Computed values

Within HSE06 on r2SCAN geometries, Ti-doped 3C-SiC (F-43m) with 6.25% of the Si sites substituted (3.0×10²¹ cm⁻³) (periodic array of neutral dopants, at the undoped r2SCAN lattice, no spin-orbit coupling) (remark: this method missed its lab check) is found to have a computed E_g(doped) − E_g(undoped), taken between host-like band edges of 0.221 eV.
Within HSE, magnesium at an interstitial site in cubic InAs in F4̄3m (charge +2) is found to have an isotropic on-site force constant of Mg of 5.2 eV/Å².
Within r2SCAN on r2SCAN+rVV10 geometries, the reaction Ge-Se + NH3 → Ge-NH2 + H-Se of one molecule with one Ge-Se bond in glassy GeSe₂ (lowest found in a search over such bonds) (remark: barely checked against measurements; a learned potential made the glass; probably about 0.2 eV too low, to judge by coupled cluster on molecules; a higher saddle may lie on the way) is found to have a transition-state energy relative to the gas-phase molecule and pristine glass of 0.47 eV.
Ruthenium incorporated on the titanium sublattice in rutile (TiO₂) (charge 0, spin 1, about D2h symmetry, nucleus: Ru with 6 O at 1.94 to 2.00 Å, part of the defect and with the most spin) was studied in DD-PBE0 on HSE06 geometries (remark: not checked against measurements), where its e²Qq/h for ¹⁰¹Ru equals 144 MHz.